First-principles data

trigonal magnesium zinc oxide MgZnO$_2$ (#156), P3m1 chemical order, 17% hetero-pairs by MACE-MPA-0 (machine-learned potential) => ΔE relative to the P3m1 ordered structure (33% unlike pairs) 2.031 meV per atom